Q: What does DFT (r2SCAN) give for W Σ3(112) GB + H (interstitial, site 3)?
A: The excess volume is 0.185 Å and the specific resistance is 1.038 fΩ m².

Q: What does HSE06 + spin-orbit coupling give for substitutional Ga on Si site 3 (1 Ti and 4 Si neighbors) in layer 2 of the a-Ti₀.₅₀Si₀.₅₀/Si interface (sample 7)?
A: The segregation energy from the bulk is -1.40 eV and the shift of the electron barrier is 0.240 eV.

Q: What does the mean of r2SCAN and BEEF-vdW give for oxygen on the (111) face of nickel after a 10-langmuir dose of O₂ at 300 K (remark: a bulk oxide is more stable)?
A: The adsorption energy of the last O atoms is -1.17 eV and the mean O adsorption energy is -2.06 eV.

Q: What does hybrid DFT (HSE06) give for the beryllium diffusion step along an O-Si⁴⁺-O unit in the amorphous SiO₂ network (structure B, around site 80, 134° and 145° Si-O-Si bridges)?
A: The formation energy relative to the atom in crystalline Si is 0.35 eV.

Q: What does MP2 (PySCF) give for the expulsion of CF₂ from F₃Si–CF₃?
A: The barrier is 1.218 eV.

Task: estimate the hybrid DFT (HSE06) result for Po hopping along O-Si⁴⁺-O in amorphous SiO2, model C (around 38: Si-O-Si 127° and 138°).
Answer: energy change in the hop -2.84 eV

Task: estimate the the mean of r2SCAN and BEEF-vdW result for O/Cu/Pd/Cu(111) at +7.5% strain.
Answer: O adsorption energy at 1/4 ML -2.14 eV, O adsorption energy from 1/4 to 1/2 ML -0.97 eV and energy of swapping the top two layers under oxygen 0.44 eV/atom

Task: estimate the HSE06 + spin-orbit coupling result for silicon contacted by amorphous Ti₀.₅₀Si₀.₅₀ (wide sample 1) with Se in place of Si at site 1 of plane 4 (4 neighboring Si atoms).
Answer: segregation energy from the bulk -1.66 eV and shift of the electron barrier -0.350 eV

Q: What does CCSD(T) at the basis limit give for the insertion AlH + H₃Si–OCH₃ → H₃Si–AlH–OCH₃?
A: The binding energy of the complex is 53.47 kJ/mol, the insertion barrier is -6.82 kJ/mol and the reaction energy is -165.51 kJ/mol.

Q: What does r2SCAN (our DFT code, unrelaxed, k points: 4) give for B for Si in plane 4 (site 4, with 4 Si as neighbours) at a contact of amorphous Ti0.33Si0.67 on Si, sample 4?
A: The segregation energy from the bulk is -0.05 eV and the shift of the electron barrier is 0.770 eV.

Q: What does DFT (r2SCAN) give for a Σ11(113) grain boundary in Ir with P for its roomy atom?
A: The segregation energy per defect is -1.67 eV, the boundary energy is -1.58 J/m², the excess volume is 1.30 Å and the specific resistance is 1.305 fΩ m².

Task: estimate the the mean of r2SCAN and BEEF-vdW result for O₂ on an adsorbate-free rhodium monolayer supported on the iridium (111) surface.
Answer: O2 dissociation barrier 0.00 eV, O2 dissociative adsorption energy -3.82 eV and work function before O2 arrives 5.17 eV

Task: estimate the r2SCAN (VASP) result for the +4%-strained Pt(1 ML)/Pd(111) surface with adsorbed oxygen.
Answer: O adsorption energy at 1/4 ML -1.74 eV, O adsorption energy from 1/4 to 1/2 ML -1.13 eV and O adsorption energy from 1/2 to 1 ML -0.15 eV

Q: What does PET-MAD (a learned potential) give for boron diffusing along the Si²⁺–O–Si⁴⁺ bridge (across site 21, ∠Si–O–Si = 150°) in Si(001)/SiO₂ interface model B with net charge +1?
A: The migration barrier is 1.10 eV.

Q: What does LDA (CP2K, on a learned potential's structure) give for a Σ5(210) GB in Ir with interstitial C at site 1?
A: The specific resistance is 0.704 fΩ m².

Q: What does PET-MAD (a learned potential) give for a Σ11(113) grain boundary in Cu with S for its roomy atom, in a 2-fold cell?
A: The segregation energy per defect is -0.12 eV, the boundary energy is 0.26 J/m² and the excess volume is 0.835 Å.

Q: What does DFT (r2SCAN) give for Sb for Si in the film (site 1, with 4 Ti and 3 Ge as neighbours) at a contact of amorphous Ti0.62(Si,Ge)0.38 on Si0.5Ge0.5, sample 3?
A: The volume added by the dopant is 6.31 Å³, the energy left once the dopant is taken out is 0.00025 eV and the volume change left once the dopant is taken out, in size is 0.0073 Å³.

Task: estimate the HSE06 (VASP, unrelaxed) result for S for Si in plane 5 (site 3, with 1 Ge and 3 Si as neighbours) at a contact of amorphous Ti0.50(Si,Ge)0.50 on Si0.5Ge0.5, wide sample 3.
Answer: segregation energy from the bulk -0.77 eV and shift of the electron barrier -0.797 eV

Q: What does r2SCAN (our DFT code, on VASP's structure) give for S substituting for Si in plane 1 (site 1, 4 Si neighbors) at the a-Ni₀.₅₀Si₀.₅₀/Si interface, sample 3?
A: The segregation energy from the bulk is -1.49 eV and the shift of the electron barrier is -0.666 eV.

Q: What does LDA (VASP, on a learned potential's structure, mesh ang: 32) give for a (31-40) grain boundary in Ru with S in hole 1?
A: The segregation energy per defect is -2.44 eV.

Q: What does r2SCAN (our DFT code, on a learned potential's structure, transmission mesh ang: 130) give for a Σ = 9 (221) CSL boundary in molybdenum with the atom at the expanded site replaced by oxygen?
A: The specific resistance is 1.106 fΩ m².

Task: estimate the HSE06 + spin-orbit coupling result for substitutional Sb on Si site 2 (3 Co and 4 Si neighbors) in layer 1 of the a-Co₀.₅₀Si₀.₅₀/Si interface (sample 1).
Answer: segregation energy from the bulk -0.68 eV and shift of the electron barrier -0.05 eV

Task: estimate the hybrid DFT (HSE06) result for P hopping along O-Si⁴⁺-CH2(for O) at a Si(111)/SiO2 interface, model A (around 36: Si-O-Si 159° and 132°).
Answer: energy change in the hop 0.06 eV and migration barrier 2.90 eV

Task: estimate the r2SCAN (CP2K, on a learned potential's structure, mesh ang: 28, transmission mesh ang: 130) result for the N-doped Rh Σ13(320) GB (N_Rh at the tight site).
Answer: specific resistance 0.66 fΩ m²

Q: What does CCSD(T) (PySCF, basis: cc-pV(T+d)Z) give for the insertion AlF + H₃Si–SiH₂F → H₃Si–AlF–SiH₂F?
A: The reaction energy is -44.46 kJ/mol.

Q: What does HSE06 (VASP, on relaxed structures, arrangements: 3, test path: True) give for S migration along Si³⁺–O–Si⁴⁺ in model C of the Si(110)/SiO₂ interface (across site 13, Si–O–Si bond angle 136°)?
A: The migration barrier is 1.41 eV.

Task: estimate the HSE06 (our DFT code, free layers: 2, k points: 12, layers: 4) result for the -3%-strained Ru(1 ML)/Ag(111) surface with adsorbed oxygen.
Answer: O adsorption energy at 1/4 ML -3.80 eV and change in work function at 1/4 ML -0.27 eV

Task: estimate the DFT (r2SCAN) result for a Σ3 twist (110) grain boundary in Cu with its roomy atom taken out.
Answer: segregation energy per defect -0.0948 eV, boundary energy 1.461 J/m², excess volume 0.512 Å and specific resistance 0.258 fΩ m²

Task: estimate the PET-MAD (a learned potential, grain ang: 10.5) result for a Σ5(210) grain boundary in molybdenum with sulfur replacing the host atom at the small-volume site.
Answer: segregation energy per defect -2.05 eV, boundary energy 0.47 J/m² and excess volume 0.873 Å

Task: estimate the hybrid DFT (HSE06) result for the germanium atom moving along the Si⁰–Si²⁺–NH pathway (O replaced by NH) in model A of the interface between (001) silicon and SiO₂ (entry 19, with Si–Si distance 2.35 Å and Si–O–Si angle 139°).
Answer: energy change in the hop -0.200 eV

Task: estimate the LDA (VASP) result for the C-decorated Σ3(111) boundary in Co (interstitial position 1, 4× supercell).
Answer: segregation energy per defect 0.16 eV and boundary energy 0.0200 J/m²

Q: What does r2SCAN (VASP, on a learned potential's structure, cutoff ev: 450, mesh ang: 32, semicore: True) give for a (11-21) grain boundary in Ru with O in hole 2?
A: The segregation energy per defect is -0.88 eV.